First-principles data

the reaction Ir(CH2CHCH2)(CH2CHCH)* → Ir(CH2CHCH2)* + CH2CHCH* on Al/Ir-terminated IrAl(110) | rev-vdW-DF2 | dTS(Ir-C), breaking bond: 2.93 Å | ν_imag of the transition state (magnitude, slab frozen): 64 cm-1 | net atomic Bader charges summed over the adsorbate in the transition state: -1.44 e | zero-point energy correction to the forward activation energy: -0.06 eV
Ir(CO)₃* dissociation into Ir(CO)₂* and CO* on Ir(211) | rev-vdW-DF2 | dTS(Ir-C), breaking bond: 2.34 Å | ν_imag of the transition state (magnitude, slab frozen): 182 cm-1 | net atomic Bader charges summed over the adsorbate in the transition state: -0.25 e | zero-point energy correction to the forward activation energy: -0.02 eV
Ir(CH₂CHCH₂)(CH₂CHCH)* → Ir(CH₂CHCH₂)* + CH₂CHCH* over the Si-terminated (011) facet of IrSi (b < a < c) | rev-vdW-DF2 (remark: the barrier may be too low, as DFT didn't follow the whole path) | dTS(Ir-C), breaking bond: 2.62 Å | ν_imag of the transition state (magnitude, slab frozen): 74 cm-1 | net atomic Bader charges summed over the adsorbate in the transition state: -1.09 e | zero-point energy correction to the forward activation energy: -0.05 eV